| formula | symmetry | functional | remark | formation energy from the elements [eV/atom] |
|---|---|---|---|---|
| monoclinic Y2Ge2Te7 | C2/m | PET-OMAD-S (machine-learned potential) | - | -0.44 |
| orthorhombic Ta6W5Ru | Immm | optB86b-vdW | doubtful: it includes the strain energy of another functional's geometry | -0.17 |
| scheelite-type SmAsO4 | - | DFT (PBEsol) | - | -2.23 |
| orthorhombic Co4PtFe | Pmm2 | DFT-LDA | - | 0.00 |